1. zinc-blende SiC, carbon-site selenium, q = +2, n_def = 1 × 10²⁰ cm⁻³, no scattering by free carriers: r²SCAN + T-matrix and Boltzmann transport (remark: this method missed its lab check on dopants that give free carriers; the defect's scattering is probably a little low) ⟨τ_ph-def⁻¹⟩ at 2 THz 0.51 ns⁻¹, ⟨τ_ph-def⁻¹⟩ at 3 THz 3.9 ns⁻¹, ⟨τ_ph-def⁻¹⟩ at 4 THz 28 ns⁻¹, ⟨τ_ph-def⁻¹⟩ at 6 THz 300 ns⁻¹, ⟨τ_ph-def⁻¹⟩ at 8 THz 100 ns⁻¹, ⟨τ_ph-def⁻¹⟩ at 12 THz 99 ns⁻¹